Simulation summary

HSE gives a (11-20) slab of rhombohedral Y3Sc2 in R-3m (t_film = 6.8 Å) a calculated band gap of 0.00 eV.
r²SCAN gives a (11-20) slab of rhombohedral BaPdAg2 in R-3m (t_film = 9.3 Å) a WF of 3.34 eV.
DFT-LDA gives Zn2Ge2P3Sb in C2 a Debye characteristic temperature from elastic data of 375.1 K.
r2SCAN+D3(BJ) gives a Gd atom occupying a Hf lattice site (10-fold site) in tetragonal Hf3Te2 in I4/mmm (1 out of 15) a substitution energy E_sub of 0.82 eV.
BEEF-vdW gives a (001) slab of orthorhombic Y2Ge3 in Immm (t_film = 8.3 Å) a density of states within about 0.2 eV of the Fermi energy of 0.666 states/eV per atom.
r²SCAN gives neutral interstitial B in rhombohedral CrSn4Se8 in R-3m (pure-element reservoirs, 26-atom supercell) a defect formation enthalpy ΔHf of 1.17 eV.
GGA-PBEsol gives cubic Ti12ZnSn3 in Im-3m a density of states within about 0.4 eV of the Fermi energy of 1.354 states/eV per atom and a ΔH_mix relative to Ti3Sn (Pm-3m) and Ti3Zn (Pm-3m) of -2.537 meV/atom.
r²SCAN gives a neutral Bi vacancy (site 2 of 2) in Sc5SbBi4 in Immm (30-atom cell, from the pure elements) a defect formation enthalpy ΔHf of 2.97 eV.
r²SCAN gives the (110) surface of Ni2AgSi in P4/mmm (9.7 Å film) a mean nearest-neighbour (NN) spacing of 2.399 Å, a film thickness (nucleus to nucleus) of 7.932 Å and a minimum nearest-neighbour distance of 2.239 Å.
r²SCAN gives a neutral N vacancy (next to 4 Cr, 1 Ti and 1 Zr) in CrTiZrN3 in I4mm (30-atom cell) (remark: doubtful) a density of states within about 0.4 eV of the Fermi energy of 0.355 states/eV per atom, a spin polarization near the Fermi level of -17.96 %, a net spin magnetization integrated over the cell of 11.92 μB and a largest single-site spin moment (m_max) of 2.623 μB.
GGA-PBEsol gives a (10-10) slab of trigonal MgRh3In2 in P-3m1 (t_film = 11.6 Å) an E_surf of 2.00 J m-2.
DFT-LDA gives a Cr atom occupying a Fe lattice site (site 4 of 4) in cubic Fe13Ge3 in Pm-3m (doped with 7.69% chromium) (remark: doubtful) a density of states within about 0.4 eV of the Fermi energy of 1.050 states/eV per atom, a spin polarization near the Fermi level of 8.13 %, a net spin magnetization integrated over the cell of 18.91 μB and a largest single-site spin moment (m_max) of 2.302 μB.